Simulation summary

formula & symmetry & system & functional & remark & result \\
\hline
In8P3AsSb4 & Pm & neutral In vacancy (site 3 of 8), 32-atom cell, from the pure elements & PBEsol & - & ΔEf 2.54 eV \\
RhYPO & P4/nmm, no. 129 & (101) surface plane, t_film = 10.5 Å & PBEsol & - & computed bandgap 0.00 eV \\
tetragonal BiOCl & P4/nmm & sheet, 1 layer & LDA & - & effective mass of electrons 0.27 m₀ \\
InRh4NbMg2 & P4/mmm, no. 123 & Ga atom occupying an In lattice site (Ga_In), 1 out of 4 & PBEsol & - & electronic DOS in a window of about ±0.4 eV centered on the Fermi energy 0.335 states/eV per atom \\
Co4TaYB4 & P4/mmm, no. 123 & - & rev-vdW-DF2 & - & electronic DOS in a window of about ±0.4 eV centered on the Fermi energy 0.526 states/eV per atom \\
GaIn6Te6Se & Cm, no. 8 & neutral Te vacancy (V_Te) (site 4 of 6), 42-atom simulation cell & HISS & - & electronic DOS in a window of about ±0.4 eV centered on the Fermi energy 0.290 states/eV per atom \\
SiTe & - & Ga atom occupying a Si lattice site (Ga_Si) in a sheet, 1 out of 18 & r2SCAN & doubtful & substitution energy -0.60 eV \\
Li3LaAs2 & P-3m1 & (10-10) surface, 7.5 Å film & HSE06 & - & VBM depth below vacuum 4.02 eV \\